AgZnInTe3 (Cm)
functional: r2SCAN+rVV10
formation energy from the elements: -0.38 eV/atom

Ir0.75Ni0.25Ge (Pnma, No. 62), statistically disordered mixed crystal
functional: DFT-r2SCAN
formation energy from the elements: -0.34 eV/atom

Zr3.75Sc1.25Si3 (P63/mcm, No. 193), statistically disordered mixed crystal
functional: DFT-r2SCAN
formation energy from the elements: -0.84 eV/atom

rhombohedral InSiSe (R-3m, No. 166)
functional: r2SCAN+rVV10
formation energy from the elements: -0.40 eV/atom

cubic Ga3AlSb4 (P-43m, No. 215)
functional: r2SCAN+rVV10
formation energy from the elements: -0.21 eV/atom

orthorhombic AgGaSeS (I212121, No. 24)
functional: DFT-r2SCAN
formation energy from the elements: -0.58 eV/atom

SrHf0.75Ru0.25O3 (I4/mcm, No. 140), statistically disordered mixed crystal
functional: DFT-r2SCAN
remark: The cell didn't keep the structure that is given, since the atoms of one kind of site moved 0.27 Å together, so its values are those of a distorted form
formation energy from the elements: -3.25 eV/atom

DyMo6S8 (R-3)
functional: DFT-r2SCAN
formation energy from the elements: -1.06 eV/atom

trigonal PbGd2Br2 (P-3m1, No. 164)
functional: r2SCAN+rVV10
formation energy from the elements: -1.44 eV/atom

La2NiO4 (I4/mmm)
functional: r2SCAN+U
formation energy from the elements: -3.03 eV/atom

Ta2B0.5Co0.5 (I4/mcm, No. 140), statistically disordered mixed crystal
functional: DFT-r2SCAN
formation energy from the elements: -0.34 eV/atom

tetragonal YBiOS2 (P4/nmm, No. 129)
functional: r2SCAN+rVV10
formation energy from the elements: -1.96 eV/atom

Sc0.5Zr0.5Ni2Sn (Fm-3m, No. 225), statistically disordered mixed crystal
functional: DFT-r2SCAN
formation energy from the elements: -0.51 eV/atom

Ca5(BO3)3F (Cm)
functional: DFT-r2SCAN
formation energy from the elements: -3.23 eV/atom

Al0.631Ga0.369P (F-43m, No. 216), statistically disordered mixed crystal
functional: DFT-r2SCAN
formation energy from the elements: -0.66 eV/atom

NbNi0.75Cr0.25P (Pnma), random alloy
functional: DFT-r2SCAN
formation energy from the elements: -0.85 eV/atom

HgSe0.381Te0.619 (P3221, No. 154), statistically disordered mixed crystal
functional: r2SCAN+rVV10
formation energy from the elements: -0.18 eV/atom

Hf3Ge1.5Si0.5 (P4/mbm, No. 127), statistically disordered mixed crystal
functional: DFT-r2SCAN
formation energy from the elements: -0.78 eV/atom

V0.5Fe1.5O3 (R-3c), random alloy
functional: r2SCAN+U
formation energy from the elements: -1.91 eV/atom

Ni0.746Pt0.254 (Fm-3m, No. 225), statistically disordered mixed crystal
functional: DFT-r2SCAN
formation energy from the elements: -0.05 eV/atom

monoclinic TiTeSe4 (C2/m, No. 12)
functional: r2SCAN+rVV10
formation energy from the elements: -0.63 eV/atom

Ti5NbC6 (C2/m)
functional: DFT-r2SCAN
formation energy from the elements: -0.95 eV/atom

rhombohedral Hf2Al4C5 (R-3m, No. 166)
functional: DFT-r2SCAN
formation energy from the elements: -0.53 eV/atom

NaCl-type SnAs
functional: DFT-r2SCAN
formation energy from the elements: -0.05 eV/atom

CaCrAlO4 (Pnma, No. 62), statistically disordered mixed crystal
functional: r2SCAN+U
formation energy from the elements: -3.04 eV/atom

W1.25V3.75Si3 (I4/mcm), random alloy
functional: DFT-r2SCAN
formation energy from the elements: -0.54 eV/atom

Zr0.75Sc0.25Ge2 (Cmcm, No. 63), statistically disordered mixed crystal
functional: DFT-r2SCAN
formation energy from the elements: -0.62 eV/atom

Gd1.5Y1.5GaO6 (Cmc21, No. 36), statistically disordered mixed crystal
functional: DFT-r2SCAN
formation energy from the elements: -3.40 eV/atom

Pb0.867Ag0.133Se (Fm-3m, No. 225), statistically disordered mixed crystal
functional: r2SCAN+rVV10
formation energy from the elements: -0.56 eV/atom

NiFeO(PO4) (Pnma)
functional: r2SCAN+U
formation energy from the elements: -2.00 eV/atom

Zn0.75Fe0.25V2O4 (I41/a, No. 88), statistically disordered mixed crystal
functional: r2SCAN+U
formation energy from the elements: -2.32 eV/atom

triclinic AgC4NH3I (P-1, No. 2)
functional: r2SCAN+rVV10
formation energy from the elements: -0.04 eV/atom